First-principles data

At the DFT-PBEsol level, AgAlSiTe2Se2 (P1) shows a hole mass (harmonic mean over directions) of 0.371 m_e and an energy relative to the C2 order with 100% unlike pairs of 13.29 meV/atom.

According to EAM (force field), AlMo3 (Fm-3m) (remark: without LO-TO splitting) has a highest zone-center phonon of 270 cm-1.